DFT results

We ran DFT (r2SCAN) on nickel monogermanide [#63] and found that its rigidity modulus is 43 GPa and its elastic modulus is 118 GPa.
When the (21-30) surface of Ta3NbN4 [P-6m2] is calculated with DFT (r2SCAN), the γ_surf is 3.20 J/m2.
We ran DFT (r2SCAN) on the (111) surface of RhIrSb [Pnma] (remark: perhaps lowered by a distortion) and found that its γ_surf is 1.27 J/m2.
We ran r²SCAN+rVV10 on the (210) surface of Cs2NaInCl6 [Fm-3m] and found that its γ_surf is 0.34 J/m2.